Simulation summary

* diffusion of the pair of substitutional Cl and a vacancy on Si sites along the (103)[010] symmetric tilt grain boundary in C11b WSi2: RPBE (remark: not checked against measurements) segregation energy of the defect from the WSi2 lattice interior (negative = trapped at the boundary) -1.61 eV